Simulation summary

1. SnPt₄Sb₃ in #25: r²SCAN enthalpy of formation -0.48 eV per atom
2. PdRhFe in #107: r²SCAN interband imaginary permittivity ε″ at 3 eV 14, interband imaginary permittivity ε″ at 5 eV 5.6
3. Ru₂CaB₂ in #139: r²SCAN density of states at the Fermi energy 0.36 per eV per atom
4. TiPd4In3 in P4/mmm: r²SCAN magnitude of the Pd quadrupole coupling constant 29.4 MHz, highest-frequency Pd NQR line 8.75 MHz
5. CaPd2Zn10 in Fmmm: r²SCAN magnitude of the Pd quadrupole coupling constant 121 MHz, highest-frequency Pd NQR line 36.1 MHz
6. Gd2Pt in Pnma: r²SCAN elastic constant C44 25.9 GPa, elastic constant C55 11.1 GPa, elastic constant C66 29.2 GPa
7. GaSb3Se6 in Cmc21: r²SCAN+rVV10 me* along a 0.46 m₀, electron effective mass along b 1.2 m₀, effective mass of electrons along the crystallographic c axis 1.6 m₀
8. Zr₂Gd₂O₅Se₂ in #139: r²SCAN spacing between the uppermost valence band and the next one of like spin 0.00 eV
9. TaTi₄Hf₃N₈ in #166: r²SCAN G-modulus 180 GPa, tensile modulus 446 GPa, Poisson's ratio (μ) 0.24, D_calc 10.1 g/cc, bulk modulus of elasticity 285 GPa, A^U 0.27
10. Fe₆CaGe₆ in #191: r²SCAN ρλ product along the least favorable axis 46.4 ×10⁻¹⁶ Ω m²
11. AgNaRbAs in #11: r²SCAN+rVV10 conduction-band effective mass 0.31 m₀
12. GaNaBr₃ in #11: r²SCAN+rVV10 closest Ga–Br contact distance 2.39 Å, closest Na–Br contact distance 2.89 Å